r2SCAN+rVV10 gives the 1L WSSe (S side down)/Co(10-10) interface an ideal work of separation (unrelaxed) of 1.10 J m-2, an interface distance d of 2.08 Å, a work function Φ of the contact of 4.83 eV and a vacuum level (VL) shift due to the added sheet of -0.953 eV.

r2SCAN+rVV10 gives a WC-type MoP(10-10)/orthorhombic ScAlN2(010) [wurtzite (10-10)] junction, fit 2 (remark: this method failed a lab check: work of separation) a W_sep of 1.84 J m-2.

r2SCAN+rVV10 gives a cubic Yb(100)/hexagonal AlB2(10-12) junction a W_sep of 2.84 J m-2, a minimum atom–atom distance between film and substrate of 2.45 Å and a contact potential difference Φ(film) − Φ(substrate) of -2.31 eV.

r2SCAN+rVV10 predicts that a cubic LaSn3(110)/rhombohedral BaTiO3(11-20) junction (remark: this method failed a lab check: work of separation) has a W_sep of 1.25 J m-2.

r2SCAN+rVV10 with HSE06 band edges predicts that orthorhombic CrB(010) deposited on trigonal Pr2O2S(0001), fit 3 (remark: this method failed a lab check: a barrier's change between two metals on one substrate; 4f levels left out) has an electron injection barrier of 1.22 eV and a hole injection barrier of 2.66 eV.

r2SCAN+rVV10 gives a monoclinic HfS3(001)/cubic GaAs(110) junction a W_sep of 0.256 J m-2, a minimum atom–atom distance between film and substrate of 3.38 Å and an interfacial dipole shift of -0.0211 eV.

r2SCAN+rVV10 with HSE06 band edges gives cubic AlP(110)/monoclinic Lu2WO6(001) an E_v(film) - E_v(substrate) of 2.97 eV and an E_c(film) - E_c(substrate) of 0.494 eV.

r2SCAN+rVV10 with HSE06 band edges predicts that orthorhombic Nb3B4(001) deposited on SnSe(010) (Cmcm) (remark: this method failed a lab check: a barrier's change between two metals on one substrate) has an electron injection barrier of -0.0614 eV and a hole injection barrier of 0.551 eV.

r2SCAN+rVV10 gives a cubic FeSi(110)/cubic ZnS(110) junction a W_sep of 1.23 J m-2, a minimum atom–atom distance between film and substrate of 2.12 Å and an interfacial dipole shift of 0.378 eV.

r2SCAN+rVV10 with HSE06 band edges gives orthorhombic TlF(001)/rhombohedral MgAl2Se4(0001) an E_v(film) - E_v(substrate) of -0.873 eV and an E_c(film) - E_c(substrate) of 0.663 eV.

r2SCAN with HSE06 band edges gives the a-SiO2–Nb3Pt interface (remark: a learned potential made the glass; doubtful) a hole injection barrier of 5.11 eV.

r2SCAN+rVV10 gives Fm-3m MnS(100) on I-42d CaGeN2(100) a W_sep of 1.41 J m-2, a minimum atom–atom distance between film and substrate of 1.98 Å and an interfacial dipole shift of -0.525 eV.

r2SCAN+rVV10 gives P42/nmc HfO2(001) on R-3c Cr2O3(0001) a W_sep of 0.868 J m-2, a minimum atom–atom distance between film and substrate of 1.94 Å and an interfacial dipole shift of 0.786 eV.

r2SCAN+rVV10 gives a CsCl-type NdHg(110)/triclinic In4Sn3O12(001) junction, fit 2 a minimum atom–atom distance between film and substrate of 2.24 Å and an interfacial dipole shift of -1.22 eV.

r2SCAN with hybrid band edges gives a-La0.9Hf0.1O1.55/4H-SiC (remark: a learned potential made the glass) a ΔE_v (barrier for holes) of 1.89 eV.

r2SCAN meta-GGA gives the a-HfO2–Bi3Y interface (remark: a learned potential made the glass; this method failed a lab check: effective work function on HfO₂) an effective work function (EWF) of 3.74 eV.